LaZnAl (space group P4/nmm, No. 129), In(Al) defect, 1 in 8; HSE06; D(E) averaged from about 0.4 eV below to about 0.4 eV above EF: 0.631 states/eV per atom
HfZr3CN3 (space group P4mm, No. 99), W(Zr) defect (next to 6 N), 1 in 12; OFR2; D(E) averaged from about 0.4 eV below to about 0.4 eV above EF: 0.302 states/eV per atom
Hf3Se (space group Cmcm), Nb substituting for Hf (15-fold site), 1 in 18; TM (remark: doubtful: it includes the strain energy of another functional's geometry); ΔE_sub: 0.7 eV
BaScP2O8 (space group P-3m1, No. 164), Ba(i)× defect, 36-atom cell; r2SCAN; D(E) averaged from about 0.4 eV below to about 0.4 eV above EF: 0.505 states/eV per atom
LaZnAsN(11-20) surface (space group P63mc, No. 186), 6.0 Å film; r2SCAN; work function φ: 4.1 eV
FePt5 (space group P4/mmm, No. 123); PBEsol; D(E) averaged from about 0.2 eV below to about 0.2 eV above EF: 1.343 states/eV per atom; spin polarisation of the electronic states near the Fermi level: 6.34 %; largest local spin magnetic moment μ_spin: 2.932 μB
zircon-type ZrSiO4, Cd(Si) defect, 1 in 6; r2SCAN; a: 6.679 angstrom; c: 6.096 angstrom; mean distance between the dopant and its 4 nearest neighbours: 2.144 angstrom; change in cell volume per atom: 3.394 %
RbGaP (space group C2/m), (010) surface, 9.9 Å film; r2SCAN; E_vac − E_CBM: 1.7 eV
MgSc6Ir5(001) surface (space group Immm, No. 71), 20.6 Å film; r2SCAN; work function φ: 3.7 eV
YMn2B2 (space group I4/mmm, No. 139), Al(B) defect, 1 in 10; r2SCAN; D(E) averaged from about 0.4 eV below to about 0.4 eV above EF: 0.481 states/eV per atom; spin polarisation of the electronic states near the Fermi level: -19.19 %; total magnetic moment per cell: 21.38 μB; largest local spin magnetic moment μ_spin: 2.321 μB
strontium tellurate (space group P2/c, No. 13); HSE06; smallest interatomic separation: 1.833 angstrom
La3RhAu, (110)-oriented film, about 12 Å thick (on the ordered crystal's own axes), with Lu for the outermost La; r2SCAN; work function φ: 3.1 eV
VTe3 (space group P21/m, No. 11), 2D slab, 1 layer; rev-vdW-DF2; D(E) averaged from about 0.2 eV below to about 0.2 eV above EF: 0.665 states/eV per atom; spin polarisation of the electronic states near the Fermi level: 33.45 %; largest local spin magnetic moment μ_spin: 0.656 μB
YWN3 (space group Pmc21), (010) surface, 11.8 Å film; PBEsol; surface energy γ: 1.0 J m⁻²
Hf2RuAu6 (space group C2/m, No. 12); r2SCAN; a: 13.05 angstrom; b-axis length: 3.869 angstrom; c: 6.693 angstrom; ρ: 17.29 g cm⁻³; nearest-neighbor distance averaged over all atoms: 2.775 angstrom; conventional unit cell angle β: 111.2 deg
In3P2As (space group C2, No. 5), V(P)× defect (site 1 of 3), 36-atom cell; HSE06 (remark: doubtful: a missing or small moment may come from starting with too little spin, or none); computed HOMO-LUMO energy gap ΔEHL: 0.000 eV